Computed values

Formula & Space group & Functional & Remark & Result \\
\hline
Sn2Se3 & Pnma & r²SCAN+rVV10 & - & mean atomic volume 27.9 Å³/atom \\
BaNiRuGe2 & No. 119 & r2SCAN meta-GGA & - & rigidity modulus 40.6 GPa; elastic modulus (E) 102 GPa; Poisson's ratio ν 0.26; mass density 7.06 g/cc; bulk modulus (K) 66.5 GPa; universal anisotropy factor A_U 0.98 \\
ScRuRhGe & No. 216 & r2SCAN meta-GGA & - & per-atom electron population of the occupied Ge(4s) states 1.3; centroid of the occupied Ge 4s PDOS (E_F = 0) -10.11 eV; per-atom electron population of the occupied Ge(4p) states 2.8; centroid of the occupied Ge 4p PDOS (E_F = 0) -4.65 eV \\
Sc4RhTe & Pnma & r2SCAN meta-GGA & - & mean atomic volume 21.6 Å³/atom \\
Na2Co2F7 & No. 12 & r²SCAN+U & - & NN Co–F separation 1.91 Å; NN Na–F separation 2.20 Å \\
C16H13CuIN2P & No. 2 & r²SCAN+rVV10 & - & per-atom electron population of the occupied C(2p) states 2.8; occupied C 2p band centre relative to the VBM -5.60 eV; per-atom electron population of the occupied P(3p) states 2.8; occupied P 3p band centre relative to the VBM -4.86 eV; per-atom electron population of the occupied I(5p) states 5.6; occupied I 5p band centre relative to the VBM -1.16 eV \\
Nb4Ru4Ir & No. 139 & r2SCAN meta-GGA & - & Ru quadrupolar coupling magnitude 34.5 MHz; position of the highest-frequency peak in the ruthenium NQR spectrum 9.51 MHz \\
LaYNi4Sn2 & No. 187 & r2SCAN meta-GGA & - & La 5d partial density of states at the Fermi level per eV per La atom 0.86; La 4f partial density of states at the Fermi level per eV per La atom 0.076; Y 4d partial density of states at the Fermi level per eV per Y atom 0.48; Ni 3d partial density of states at the Fermi level per eV per Ni atom 0.54; Sn 5s partial density of states at the Fermi level per eV per Sn atom 0.019; Sn 5p partial density of states at the Fermi level per eV per Sn atom 0.55 \\
Sr2Ca6Ni & Fm-3m & r2SCAN meta-GGA & - & electric field gradient V_zz at Sr 0.00 ×10²¹ V/m²; electric field gradient V_zz at Ca -1.64 ×10²¹ V/m²; electric field gradient asymmetry η at the calcium nucleus 0.00; Ca quadrupolar coupling magnitude 1.62 MHz; position of the highest-frequency peak in the calcium NQR spectrum 0.348 MHz; electric field gradient V_zz at Ni 0.00 ×10²¹ V/m² \\
Ba3MgIrO6 & R-3c & r2SCAN meta-GGA & - & Ir atomic magnetic moment μ(Ir) 0.47 μ_B \\
Na2ScNpS4 & P2/m & r2SCAN meta-GGA & - & μ_0M 0.26 T \\
Ta4NiSi & No. 124 & r2SCAN meta-GGA & - & electric field gradient V_zz at Ta 9.86 ×10²¹ V/m²; electric field gradient asymmetry η at the tantalum nucleus 0.33; Ta quadrupolar coupling magnitude 756 MHz; position of the highest-frequency peak in the tantalum NQR spectrum 160 MHz; electric field gradient V_zz at Ni 5.06 ×10²¹ V/m²; electric field gradient asymmetry η at the nickel nucleus 0.00 \\
Ag2TaNbO6 & P4/mmm & r2SCAN meta-GGA & - & basal-plane hole effective mass 1.9 m_e; hole effective mass along [001] 1.9 m_e \\
Sr4In3Sn & Pmm2 & r2SCAN meta-GGA & - & rigidity modulus 21.1 GPa; elastic modulus (E) 51.7 GPa; Poisson's ratio ν 0.22; mass density 4.71 g/cc; bulk modulus (K) 30.6 GPa; universal anisotropy factor A_U 0.42 \\
LaNi4Zn & Cmmm & r2SCAN meta-GGA & - & bulk elastic modulus 134 GPa \\
BiMg2HfO6 & R3 & r2SCAN meta-GGA & - & energy above the convex hull 77 meV per atom; atomization energy per atom 5.50 eV per atom; mass density 7.39 g/cc; formation energy E_f calculated with spin–orbit coupling (SOC) -2.534 eV per atom \\
SrHg2 & No. 74 & r2SCAN meta-GGA & - & interband part of Im ε(ω) at a photon energy of 3 eV 7.2; interband part of Im ε(ω) at a photon energy of 5 eV 3.5 \\
La5B2O2N4 & No. 12 & r2SCAN meta-GGA & - & average atomic basin volume of lanthanum from Bader analysis 20.0 Å3; average atomic basin volume of boron from Bader analysis 5.7 Å3; average atomic basin volume of oxygen from Bader analysis 14.7 Å3; average atomic basin volume of nitrogen from Bader analysis 14.3 Å3 \\
Y2CTe & No. 160 & HSE06 hybrid DFT & - & theoretical E_g 0.16 eV \\
NaFeF3 & No. 62 & r²SCAN+U & - & E_form -2.72 eV per atom \\
Ir2Pd3 & No. 166 & r2SCAN meta-GGA & metallic, and in good metals electrons carry most of the heat & B/G ratio 2.47; P-wave velocity V_P 4.87 km/s; transverse wave speed c_T 2.50 km/s; v_m 2.80 km/s; T_D 341 K; minimum phonon thermal conductivity 0.92 W/m-K \\
TlAsS2 & P21/c & r²SCAN+rVV10 & - & m_e* (DOS) 0.98 m_e; effective DOS N_c (T = 300 K) 2.4e+19 cm⁻³; energy separation to the next conduction band 0.00 eV; valence-band hole effective mass 1.5 m_e; DOS effective mass m*_DOS (holes) 2.7 m_e; effective density of states for holes at room temperature 1.1e+20 cm⁻³ \\
Sr2ZnF6 & Cmce & r2SCAN meta-GGA & - & electron mass parallel to the c-axis 0.60 m_e; m_e* along a 0.61 m_e; effective electron mass in the b direction 0.75 m_e \\
MnPd4Al3 & No. 166 & r2SCAN meta-GGA & - & spectral extent of optical hyperbolicity 0.00 eV; interband ε_2 averaged over 800–2500 nm 18 \\
Sr2Rh2Zn3 & No. 12 & r2SCAN meta-GGA & - & electric field gradient V_zz at Sr -9.31 ×10²¹ V/m²; electric field gradient asymmetry η at the strontium nucleus 0.71; Sr quadrupolar coupling magnitude 68.6 MHz; position of the highest-frequency peak in the strontium NQR spectrum 11.0 MHz; electric field gradient V_zz at Rh 7.32 ×10²¹ V/m²; electric field gradient asymmetry η at the rhodium nucleus 0.66 \\
C8H6AgF6N4P & Fdd2 & r²SCAN+rVV10 & - & avg. Bader charge (Ag) 0.66 e; avg. Bader charge (C) 0.59 e; avg. Bader charge (P) 3.99 e; avg. Bader charge (N) -1.30 e; avg. Bader charge (H) 0.14 e; avg. Bader charge (F) -0.83 e \\
BaCrF6 & No. 12 & HSE06 hybrid DFT & - & theoretical direct gap E_g^dir 3.08 eV \\
KTl2Np3O12 & R-3m & r2SCAN meta-GGA & - & m_e* (DOS) 26 m_e; effective DOS N_c (T = 300 K) 3.3e+21 cm⁻³; energy separation to the next conduction band 0.00 eV; valence-band hole effective mass 2.0 m_e; DOS effective mass m*_DOS (holes) 1.9 m_e; effective density of states for holes at room temperature 6.8e+19 cm⁻³ \\
Hf4AuGaC2 & No. 187 & r2SCAN meta-GGA & - & L* value 73; color coordinate a* -4; yellowness (b*) 7; C* value in CIELAB color space 8 \\
Ni3AlB & No. 194 & r2SCAN meta-GGA & - & absorption cross section per unit volume of a small sphere in water from 400 to 700 nm 21 μm²/μm³; absorption cross section per unit volume of a small sphere in water from 700 to 1350 nm 6.5 μm²/μm³ \\
SrPdPt3B & No. 191 & r2SCAN meta-GGA & - & real part ε_1 of the complex permittivity for 633 nm light -1.8; ε_2 at 633 nm 18 \\
SrZnAl3 & No. 107 & r2SCAN meta-GGA & - & Zn quadrupolar coupling magnitude 7.98 MHz; position of the highest-frequency peak in the zinc NQR spectrum 2.39 MHz \\